DFT results

(001) Nb₂Pt₃ surface (Immm, No. 71), slab thickness = 14.2 Å | PBEsol | N(E) within ~0.2 eV of EF: 1.089 states/eV per atom
Sc₃P (Pnma, No. 62) | HSE06 | calculated band-gap energy: 0.00 eV